DFT results

Crystal & System & Theory & Remark & Result \\
\hline
outward diffusion of O at the Ni-terminated δ-Ni2Si(100) surface & axes b < a < c, the most weakly bound atom of an adsorbed layer of 5.7 O atoms/nm² (3 per cell), with the others left on the surface, from its most stable site 2.15 to 4.3 Å deep to that up to 2.15 Å deep & RPBE + harmonic transition-state theory on rescaled rev-vdW-DF2 geometries and vibrations & not checked against measurements; a whole plane shifted sideways, so it may depend on the slab's size & log₁₀(k/s⁻¹) at 200 °C 1.2; log₁₀(k/s⁻¹) at 300 °C 3.2; log₁₀(k/s⁻¹) at 400 °C 4.5 \\
bare monoclinic-phase HfO$_2$ ($\bar{1}$11) substrate & C atom (bonded to 3 H and Al) of intact adsorbed AlMe2Cl, areal coverage of 0.76 per square nanometer & r2SCAN on r2SCAN+rVV10 geometries & - & initial-state Bader charge of C (no core hole) -0.75 e; final-state Bader charge of C, including the core-hole charge -1.37 e; core-hole-induced increase in the adsorbate's Bader electron count (overestimates CT) 0.11 \\
5-atom Ag cluster adsorbed on H-passivated Si(100)-2×1, one H bonded to every dimer atom & no reaction with the surface & r2SCAN+rVV10 & this method missed its lab check & energy of the heaped or upright form less the flat-lying form 0.28 eV \\
InGaZnO$_4$ in the amorphous phase & O vacancy (charge +1; the missing O was bonded to 2 In, 1 Ga and 1 Zn; nearest metals In at 2.0 Å, Zn at 2.2 Å, Ga at 2.3 Å, In at 2.8 Å and Zn at 3.2 Å) & hybrid DFT (HSE06) & not checked against measurements; a learned potential made the glass; it may ionize in a larger cell & ΔE vs. the mean of the q+1 and q−1 charge states (state q never stable if ΔE > 0) 0.63 eV \\